Computed values

- gas-phase dissociative ionization e⁻ + MgH(NHMe) → Mg(NHMe) + H⁺ + 2 e⁻: CCSD(T)//ωB97X-D3(BJ) (remark: not checked against measurements) thermochemical onset at 0 K 16.58 eV
- the gas-phase ion-pair formation e⁻ + ReO3Me → ReO3⁻ + CH3⁺ + e⁻: r2SCAN-D4//ωB97X-D3(BJ) (remark: not checked against measurements) thermochemical onset at 0 K 10.31 eV
- gas-phase dissociative ionization e⁻ + MoMeF3 → MoMeF2⁺ + F + 2 e⁻: r2SCAN-D4//ωB97X-D3(BJ) (remark: not checked against measurements) thermochemical onset at 0 K 13.52 eV
- gas-phase dissociative electron attachment e⁻ + AlH(OtBu) → Al(OtBu) + H⁻: CCSD(T)//ωB97X-D3(BJ) (remark: not checked against measurements) thermochemical onset at 0 K 0.68 eV
- gas-phase dissociative electron attachment e⁻ + InMe2(iBu) → InMe2 + iBu⁻: ωB97M-V//ωB97X-D3(BJ) (remark: not checked against measurements) thermochemical onset at 0 K 2.55 eV
- gas-phase reaction e + GeFI3 → GeI3 + F⁺ + 2e: PBE0-D3(BJ)//ωB97X-D3(BJ) (remark: not checked against measurements) thermochemical onset at 0 K 22.02 eV
- dissociative ionization of gas-phase OsOF2 by electron impact to give OsF2⁺ + O + 2e⁻: r2SCAN-D4//ωB97X-D3(BJ) (remark: not checked against measurements) thermochemical onset at 0 K 15.64 eV
- gas-phase reaction e + SeCl(NH2) → Se(NH2) + Cl⁺ + 2e: ωB97M-V//ωB97X-D3(BJ) (remark: not checked against measurements) thermochemical onset at 0 K 15.54 eV
- Cl-loss channel forming SiH2Br⁻ in DEA to gaseous SiH2ClBr: B2GP-PLYP-D3(BJ)//ωB97X-D3(BJ) (remark: not checked against measurements) thermochemical onset at 0 K 2.71 eV
- gas-phase ion-pair formation e⁻ + SnH(OMe) → Sn(OMe)⁺ + H⁻ + e⁻: PBE0-D3(BJ)//ωB97X-D3(BJ) (remark: not checked against measurements) thermochemical onset at 0 K 8.45 eV
- dissociative ionization of gas-phase S(O)H by electron impact to give SO⁺ + H + 2e⁻: PBE0-D3(BJ)//ωB97X-D3(BJ) (remark: not checked against measurements) thermochemical onset at 0 K 12.97 eV
- gas-phase dissociative ionization e⁻ + C5F12 → n-C4F9⁺ + CF3 + 2 e⁻, parent molecule: perfluoropentane: ωB97M-V//ωB97X-D3(BJ) thermochemical onset at 0 K 12.79 eV
- gas-phase reaction e + RuI(CO)3 → Ru(CO)3 + I⁺ + 2e: B2GP-PLYP-D3(BJ)//ωB97X-D3(BJ) (remark: not checked against measurements; includes a large, rough spin-orbit shift) thermochemical onset at 0 K 12.60 eV
- gas-phase dissociative ionization e⁻ + InF3(OMe2) → InF3 + Me2O⁺ + 2 e⁻: PBE0-D3(BJ)//ωB97X-D3(BJ) (remark: not checked against measurements) thermochemical onset at 0 K 10.71 eV
- gas-phase dissociative electron attachment e⁻ + CrO2Me2 → CrO2Me + CH3⁻: PBE0-D3(BJ)//ωB97X-D3(BJ) (remark: not checked against measurements; the double hybrid and the other functionals disagree) thermochemical onset at 0 K 2.30 eV
- gas-phase dissociative electron attachment e⁻ + BMe2Et → BMe2 + C2H5⁻: ωB97M-V//ωB97X-D3(BJ) (remark: not checked against measurements) thermochemical onset at 0 K 4.56 eV